## Sr2FeRuO6 (Fm-3m)
r²SCAN+U results
V/N: 12.1 A^3/atom